First-principles data

We ran HSE on Na2SiMoN4 (space group I-4) and found that its calculated energy gap is 3.50 eV.
When Zr2Co2Ni (space group Immm) is calculated with GGA-PBEsol, the ΔHf is -0.36 eV per atom.
When LiFeSe2 (space group I4_1/amd) is calculated with GGA-PBEsol, the ΔHf is -0.50 eV per atom.
When LaMnSbO6 (space group P312) (at 6 GPa) is calculated with HISS, the average electron effective mass is 1.88 m_0.